near-interface O vacancy in GeO2/Ge(111) (3.6 Å from interface 1 in a-GeO2, coordinated by 2 Ge) was studied in r²SCAN (remark: one site in one model; shallow levels aren't counted), where its stable charge across the gap of Ge equals 0.00 e.